When a Si DB with three C nearest neighbours near the interface of SiO2/4H-SiC, polar faces (0.8 Å into the 4H-SiC from interface 1, the Si face, (0001), of 4H-SiC against SiO2, total charge 0, reaction: Si• + HCl → Si-Cl + H) is calculated with RPBE + transition-state theory with a kT/h prefactor (remark: one path at one site in one model; the released atom ends up bonded, not free; not checked against measurements), the log10 of the zero-point-corrected reverse rate per second (at 125 °C) is -11.1 and the log10 of the zero-point-corrected reverse rate per second (at 400 °C) is -1.1.

When a Si dangling bond (backed by three Si, a centre of the Pb family) near the interface of SiO2 on Si(001) (model 2) (1.2 Å into the Si from interface 2, total charge 0, reaction: Si-H + HF → Si-F + H2) is calculated with r²SCAN+rVV10 + transition-state theory with a kT/h prefactor (remark: one path at one site in one model; the products have a lower arrangement; not checked against measurements), the log10 of the zero-point-corrected reverse rate per second (at 125 °C) is -10.5 and the log10 of the zero-point-corrected reverse rate per second (at 400 °C) is -0.7.

We ran HISS + transition-state theory with a kT/h prefactor on near-interface oxygen vacancy in a-SiO2/a-InGaZnO4 (5.9 Å into the amorphous SiO2 from interface 2, total charge 0, reaction: Si-Si + HF → Si-F + H-Si) (remark: one path at one site in one model; not checked against measurements) and found that its log10 of the zero-point-corrected reverse rate per second (at 125 °C) is -14.1 and its log10 of the zero-point-corrected reverse rate per second (at 400 °C) is -2.8.

When an N dangling bond (backed by two Si) near the interface of Si3N4 on Si(001) (1.6 Å into the amorphous Si3N4 from interface 1, total charge +1, reaction: N-H + H in a bond of the channel → bare N + H2) is calculated with HSE06 + transition-state theory with a kT/h prefactor (remark: one path at one site in one model; the atom ends bonded to another, not bare; not checked against measurements), the log10 of the zero-point-corrected reverse rate per second (at 125 °C) is -2.6 and the log10 of the zero-point-corrected reverse rate per second (at 400 °C) is 4.0.

When a Si dangling bond (backed by two Si and one Ge) near the interface of HfO2/SiO2 on Si0.75Ge0.25(001) strained to Si (0.4 Å into the Si0.75Ge0.25 from interface 1, the upper (001) face of Si0.75Ge0.25 against SiO2, total charge +1, reaction: Si-H + H on an anion → bare Si + H2) is calculated with r²SCAN + transition-state theory with a kT/h prefactor (remark: one path at one site in one model; the same calculation in HSE06 missed its lab check), the log10 of the zero-point-corrected reverse rate per second (at 125 °C) is 0.7 and the log10 of the zero-point-corrected reverse rate per second (at 400 °C) is 5.9.

We ran r²SCAN+rVV10 + transition-state theory with a kT/h prefactor on a regular Hf-O bond near the interface of monoclinic HfO2(001) on amorphous SiO2 (0.3 Å into the monoclinic HfO2 from interface 1, total charge 0, reaction: Hf-O + HF → Hf-F + H-O) (remark: one path at one site in one model; the bonds that change differ from those named; not checked against measurements) and found that its log10 of the zero-point-corrected reverse rate per second (at 125 °C) is 10.0 and its log10 of the zero-point-corrected reverse rate per second (at 400 °C) is 11.4.

When regular network O atom close to the interface of amorphous Al2O3 on amorphous InGaZnO4 (1.6 Å into the amorphous InGaZnO4 from interface 2, total charge +1, reaction: O-H → H on another O, sought towards the channel's middle) is calculated with HISS + transition-state theory with a kT/h prefactor (remark: one path at one site in one model; an end point may not be fully relaxed; may include a change elsewhere in the stack; the products have a lower arrangement; not checked against measurements), the log10 of the zero-point-corrected reverse rate per second (at 125 °C) is 7.9 and the log10 of the zero-point-corrected reverse rate per second (at 400 °C) is 10.2.

When an As dangling bond with one As, one Ga and one In back-bond near the Al2O3/As-terminated In0.5Ga0.5As(001) interface (1.3 Å into the In0.5Ga0.5As from interface 1, the upper As-terminated (001) face of In0.5Ga0.5As against Al2O3, total charge +1, reaction: As-H + H in a bond of the channel → bare As + H2) is calculated with HISS + transition-state theory with a kT/h prefactor (remark: one path at one site in one model; the bonds that change differ from those named; a lower spin state wasn't relaxed; not checked against measurements), the log10 of the zero-point-corrected reverse rate per second (at 125 °C) is 2.8 and the log10 of the zero-point-corrected reverse rate per second (at 400 °C) is 7.2.

When a Ga dangling bond back-bonded to three N atoms near the interface of Si3N4 on the polar faces of GaN (0.6 Å into the GaN from interface 1, the Ga face, (0001), of GaN against Si3N4, total charge 0, reaction: Ga• + H2 → Ga-H + H) is calculated with LC-ωPBE + transition-state theory with a kT/h prefactor (remark: one path at one site in one model; a route with other bond changes is lower; the released atom ends up bonded, not free; an end point may not be fully relaxed; more than one step, with one saddle converged; not checked against measurements), the log10 of the zero-point-corrected reverse rate per second (at 125 °C) is 10.7 and the log10 of the zero-point-corrected reverse rate per second (at 400 °C) is 11.8.

When near-interface oxygen vacancy in a-HfO2/a-In3GaZn2O8 (2.9 Å into the amorphous In3GaZn2O8 from interface 1, total charge 0, reaction: the O vacancy + H2 → 2 H on its cations) is calculated with RPBE + transition-state theory with a kT/h prefactor (remark: one path at one site in one model; not checked against measurements), the log10 of the zero-point-corrected reverse rate per second (at 125 °C) is 1.2 and the log10 of the zero-point-corrected reverse rate per second (at 400 °C) is 6.2.

When a regular Si-O bond near the interface of SiO2 on Si0.75Ge0.25(001) strained to Si (0.6 Å into the Si0.75Ge0.25 from interface 1, total charge 0, reaction: Si-O + H2O → Si-OH + H-O) is calculated with HISS + transition-state theory with a kT/h prefactor (remark: one path at one site in one model; the products have a lower arrangement; not checked against measurements), the log10 of the zero-point-corrected reverse rate per second (at 125 °C) is 10.3 and the log10 of the zero-point-corrected reverse rate per second (at 400 °C) is 11.6.

When an undercoordinated Si atom with three Si neighbours near the interface of a HfO2/SiO2 stack on Si(001) (0.6 Å into the Si from interface 4, the lower (001) face of Si against SiO2, total charge 0, reaction: Si• + HF → Si-F + H) is calculated with HSE06 + transition-state theory with a kT/h prefactor (remark: one path at one site in one model; the released atom ends up bonded, not free; not checked against measurements), the log10 of the zero-point-corrected reverse rate per second (at 125 °C) is -2.9 and the log10 of the zero-point-corrected reverse rate per second (at 400 °C) is 3.8.

When a V_O defect in the vicinity of the interface between a-Al2O3 and the (11-20) surface of ZnO (5.5 Å into the ZnO from interface 1, total charge +1, reaction: H in the O vacancy → the vacancy + H on a nearby anion) is calculated with r²SCAN + transition-state theory with a kT/h prefactor (remark: one path at one site in one model; the products have a lower arrangement; not checked against measurements), the log10 of the zero-point-corrected reverse rate per second (at 125 °C) is 2.3 and the log10 of the zero-point-corrected reverse rate per second (at 400 °C) is 6.9.

We ran HSE06 + transition-state theory with a kT/h prefactor on near-interface oxygen vacancy in a-HfO2/a-InGaZn4O7 (2.7 Å into the amorphous InGaZn4O7 from interface 1, total charge +1, reaction: H in the O vacancy → the vacancy + H on a nearby anion) (remark: one path at one site in one model; not checked against measurements) and found that its log10 of the zero-point-corrected reverse rate per second (at 125 °C) is 1.7 and its log10 of the zero-point-corrected reverse rate per second (at 400 °C) is 6.5.

We ran r²SCAN+rVV10 + transition-state theory with a kT/h prefactor on ordinary Zn–O bond in the vicinity of the interface of amorphous Al2O3 on amorphous InGaZn4O7 (0.1 Å into the amorphous InGaZn4O7 from interface 2, total charge 0, reaction: Zn-O + H2O → Zn-OH + H-O) (remark: one path at one site in one model; the bonds that change differ from those named; an end point may not be fully relaxed; more than one step, with one saddle converged; the path dips below its end; not checked against measurements) and found that its log10 of the zero-point-corrected reverse rate per second (at 125 °C) is 2.6 and its log10 of the zero-point-corrected reverse rate per second (at 400 °C) is 7.0.

We ran r²SCAN + transition-state theory with a kT/h prefactor on near-interface oxygen vacancy in a-HfO2/a-InGa3Zn2O8 (1.0 Å into the amorphous HfO2 from interface 1, total charge 0, reaction: the O vacancy + H2 → 2 H on its cations) (remark: one path at one site in one model; the H2 is bound to the site; not checked against measurements) and found that its log10 of the zero-point-corrected reverse rate per second (at 125 °C) is -6.4 and its log10 of the zero-point-corrected reverse rate per second (at 400 °C) is 1.7.

We ran HSE06 + transition-state theory with a kT/h prefactor on a regular O atom near the interface of amorphous Al2O3 on amorphous InGa3Zn2O8 (0.8 Å into the amorphous InGa3Zn2O8 from interface 2, total charge +1, reaction: O-H → H on another O, sought towards the channel's middle) (remark: one path at one site in one model; an end point may not be fully relaxed; a higher saddle may be missing; not checked against measurements) and found that its log10 of the zero-point-corrected reverse rate per second (at 125 °C) is 5.9 and its log10 of the zero-point-corrected reverse rate per second (at 400 °C) is 9.0.

When the interface of SiO2 on Si0.5Ge0.5(001) (strained to match Si) with a nearby Si dangling bond whose three back bonds go to Ge, O and Si (0.7 Å into the Si0.5Ge0.5 from interface 2, total charge 0, reaction: Si• + H2O → Si-OH + H) is calculated with LC-ωPBE + transition-state theory with a kT/h prefactor (remark: one path at one site in one model; the released atom ends up bonded, not free; not checked against measurements), the log10 of the zero-point-corrected reverse rate per second (at 125 °C) is -0.5 and the log10 of the zero-point-corrected reverse rate per second (at 400 °C) is 5.2.

We ran HISS + transition-state theory with a kT/h prefactor on regular network O atom close to the interface of amorphous HfO2 on amorphous In2O3 (2.6 Å into the amorphous In2O3 from interface 2, total charge +1, reaction: O-H → H on another O, sought towards the channel's middle) (remark: one path at one site in one model; an end point may not be fully relaxed; may include a change elsewhere in the stack; the end differs between HSE06 and r2SCAN; not checked against measurements) and found that its log10 of the zero-point-corrected reverse rate per second (at 125 °C) is 5.0 and its log10 of the zero-point-corrected reverse rate per second (at 400 °C) is 8.4.

We ran HSE06 + transition-state theory with a kT/h prefactor on an O vacancy near the interface of amorphous Al2O3 on bixbyite In2O3(001) (4.7 Å into the bixbyite In2O3 from interface 1, total charge 0, reaction: the O vacancy + H2 → 2 H on its cations) (remark: one path at one site in one model; an end point may not be fully relaxed; not checked against measurements) and found that its log10 of the zero-point-corrected reverse rate per second (at 125 °C) is -3.8 and its log10 of the zero-point-corrected reverse rate per second (at 400 °C) is 3.2.